Simulation summary

When a nearest-neighbor P_Si–Cl_C pair in 4H-silicon carbide (4H polytype, charge +1, spin 1/2, on the hexagonal site of C and the hexagonal site of Si, about Cs symmetry) is calculated with PBEsol on HSE06 geometries, the net spin on all the C atoms is 0.28 electrons, the net spin on all the Cl atoms is 0.02 electrons, the net spin on all the P atoms is 0.00 electrons and the net spin on all the Si atoms is 0.69 electrons.